Computed values

orthorhombic LaIrCu (0 1 3) surface in Imma, orthorhombic by r2SCAN => work function 2.86 eV
monoclinic Ba3Au4Sb4 (6 0 1) surface in C2/m, monoclinic by r²SCAN+rVV10 => work function 3.71 eV